Simulation summary

r2SCAN+U gives Ca₁₀NiCr₉O₃₈(O₂) (C2, monoclinic) a mass per unit volume of 3.18 g/cm3 and an energy relative to the most stable decomposition products of 50 meV/atom.
r²SCAN predicts that Ba₈Bi₄ScGa₃O₂₄ (I4/mmm, tetragonal) has a mass per unit volume of 7.57 g/cm3, an energy relative to the most stable decomposition products of 4 meV/atom and a crystal binding energy relative to isolated atoms of 4.95 eV per atom.
r²SCAN predicts that BeB2O4 (P1) has a mass per unit volume of 3.16 g/cm3, an energy relative to the most stable decomposition products of 32 meV/atom and a crystal binding energy relative to isolated atoms of 6.61 eV per atom.
r²SCAN gives HfBeSi (P6₃/mmc, hexagonal) a mass per unit volume of 8.52 g/cm3, an energy relative to the most stable decomposition products of -89 meV/atom, a crystal binding energy relative to isolated atoms of 5.63 eV per atom and an electronic DOS g(EF) of 0.12 per eV per atom.
r²SCAN gives NiIn₄Nb₅O₂₀ (P2/c, monoclinic) a mass per unit volume of 6.10 g/cm3, an energy relative to the most stable decomposition products of 37 meV/atom and a crystal binding energy relative to isolated atoms of 5.84 eV per atom.
r²SCAN gives HfZrTiN₃ (P3₁12, trigonal) a mass per unit volume of 8.91 g/cm3, an energy relative to the most stable decomposition products of 70 meV/atom, a crystal binding energy relative to isolated atoms of 7.07 eV per atom and an electronic DOS g(EF) of 0.30 per eV per atom.
r2SCAN+D4 gives NbS₂I₂ (C2/m, monoclinic) a mass per unit volume of 4.62 g/cm3.
r²SCAN gives NaSr₂Co₈Be₆Si₂ (P4/mmm, tetragonal) a mass per unit volume of 4.72 g/cm3, an energy relative to the most stable decomposition products of 115 meV/atom, a crystal binding energy relative to isolated atoms of 4.13 eV per atom and an electronic DOS g(EF) of 0.53 per eV per atom.
r²SCAN gives Zr₇Sn₁₆TcO₄₇F (Cm, monoclinic) a mass per unit volume of 6.42 g/cm3, an energy relative to the most stable decomposition products of 125 meV/atom and a crystal binding energy relative to isolated atoms of 5.53 eV per atom.
r2SCAN+U gives AgMo3O10 (P2/c) a mass per unit volume of 4.80 g/cm3 and an energy relative to the most stable decomposition products of 54 meV/atom.
r²SCAN predicts that Ni₂FeTe₄ (C2/m, monoclinic) has a mass per unit volume of 7.55 g/cm3, an energy relative to the most stable decomposition products of 71 meV/atom, a crystal binding energy relative to isolated atoms of 3.42 eV per atom and an electronic DOS g(EF) of 0.62 per eV per atom.
r2SCAN+rVV10 predicts that CsBaAu2Sb2 (P-3m1) has a mass per unit volume of 7.44 g/cm3, an energy relative to the most stable decomposition products of 33 meV/atom, a crystal binding energy relative to isolated atoms of 3.46 eV per atom and an electronic DOS g(EF) of 0.23 per eV per atom.
r2SCAN+rVV10 gives LiYS₂ (R3̄m, rhombohedral) a mass per unit volume of 3.30 g/cm3, an energy relative to the most stable decomposition products of -51 meV/atom and a crystal binding energy relative to isolated atoms of 5.17 eV per atom.
r2SCANh gives Sr₈HgSn₇O₂₄ (P1̄, triclinic) a mass per unit volume of 6.61 g/cm3 and an energy relative to the most stable decomposition products of 63 meV/atom.
r2SCAN+rVV10 gives Sr₃PbTeSe₃ (Pm3̄m, cubic) a mass per unit volume of 5.45 g/cm3 and a crystal binding energy relative to isolated atoms of 4.28 eV per atom.
r²SCAN predicts that La17ScZn17GeSi18 (Pmm2) has a mass per unit volume of 5.65 g/cm3, an energy relative to the most stable decomposition products of 23 meV/atom, a crystal binding energy relative to isolated atoms of 4.11 eV per atom and an electronic DOS g(EF) of 0.54 per eV per atom.
r2SCANh predicts that CuZn₂₃O₂₄ (C2/m, monoclinic) has a mass per unit volume of 7.01 g/cm3 and an energy relative to the most stable decomposition products of 104 meV/atom.
r²SCAN gives Rh2Te2O6(TeO3) (Cc) a mass per unit volume of 6.72 g/cm3, an energy relative to the most stable decomposition products of 52 meV/atom and a crystal binding energy relative to isolated atoms of 4.04 eV per atom.
r2SCAN+rVV10 predicts that MgInAlAs₂Te (P6₃mc, hexagonal) has a mass per unit volume of 4.45 g/cm3, an energy relative to the most stable decomposition products of 71 meV/atom and a crystal binding energy relative to isolated atoms of 3.40 eV per atom.
r²SCAN predicts that KTlIn₆Ga₄O₁₆ (P2/m, monoclinic) has a mass per unit volume of 6.96 g/cm3, an energy relative to the most stable decomposition products of 46 meV/atom and a crystal binding energy relative to isolated atoms of 4.48 eV per atom.
r²SCAN predicts that Ir₁₀Cu₂Au₁₆Be₁₂Cd₂Al₃ (C2/m, monoclinic) has a mass per unit volume of 15.11 g/cm3, an energy relative to the most stable decomposition products of 15 meV/atom, a crystal binding energy relative to isolated atoms of 4.70 eV per atom and an electronic DOS g(EF) of 0.21 per eV per atom.
r²SCAN predicts that CsCu₂PaSe₄ (P2/m, monoclinic) has a mass per unit volume of 5.91 g/cm3 and a crystal binding energy relative to isolated atoms of 4.27 eV per atom.
r²SCAN gives Gd₂O₃ (gadolinium(III) oxide) (R3̄m, rhombohedral) a mass per unit volume of 8.46 g/cm3, an energy relative to the most stable decomposition products of 92 meV/atom and a crystal binding energy relative to isolated atoms of 6.94 eV per atom. Experiment gives Gd2O3 (Ia-3) a density of 7630 kg/m³, or 7.63 g/cm³.
r2SCAN+rVV10 predicts that AgTaF₈ (P1̄, triclinic) has a mass per unit volume of 4.34 g/cm3, an energy relative to the most stable decomposition products of 42 meV/atom and a crystal binding energy relative to isolated atoms of 4.38 eV per atom.
r²SCAN predicts that Ti₈NiIn₃B₁₂ (P3̄, trigonal) has a mass per unit volume of 5.74 g/cm3, an energy relative to the most stable decomposition products of 71 meV/atom, a crystal binding energy relative to isolated atoms of 5.98 eV per atom and an electronic DOS g(EF) of 0.21 per eV per atom.
r²SCAN predicts that CsGdRu4Si4 (P4/mmm) has a mass per unit volume of 6.43 g/cm3, an energy relative to the most stable decomposition products of 130 meV/atom, a crystal binding energy relative to isolated atoms of 5.46 eV per atom and an electronic DOS g(EF) of 0.49 per eV per atom.
r²SCAN gives ZnAl (R-3m) a mass per unit volume of 5.08 g/cm3, an energy relative to the most stable decomposition products of 19 meV/atom, a crystal binding energy relative to isolated atoms of 2.51 eV per atom and an electronic DOS g(EF) of 0.31 per eV per atom.
r²SCAN gives TaNi₂Cu (I4/mmm, tetragonal) a mass per unit volume of 12.17 g/cm3, an energy relative to the most stable decomposition products of 55 meV/atom, a crystal binding energy relative to isolated atoms of 5.48 eV per atom and an electronic DOS g(EF) of 0.58 per eV per atom.
r²SCAN gives NaTa₆W₇Sb₂ (P4/mmm, tetragonal) a mass per unit volume of 15.01 g/cm3, an energy relative to the most stable decomposition products of 56 meV/atom, a crystal binding energy relative to isolated atoms of 6.98 eV per atom and an electronic DOS g(EF) of 0.38 per eV per atom.
r²SCAN gives Sr₂Y₂O₅ (Cmcm, orthorhombic) a mass per unit volume of 5.16 g/cm3, an energy relative to the most stable decomposition products of 42 meV/atom and a crystal binding energy relative to isolated atoms of 6.32 eV per atom.
r²SCAN gives Co₅Ga₄Ge (R3̄m, rhombohedral) a mass per unit volume of 9.17 g/cm3, an energy relative to the most stable decomposition products of 32 meV/atom, a crystal binding energy relative to isolated atoms of 4.03 eV per atom and an electronic DOS g(EF) of 0.25 per eV per atom.
r2SCAN+rVV10 predicts that MoIn26SnP26 (F-43m) has a mass per unit volume of 4.77 g/cm3, an energy relative to the most stable decomposition products of 130 meV/atom and a crystal binding energy relative to isolated atoms of 3.38 eV per atom.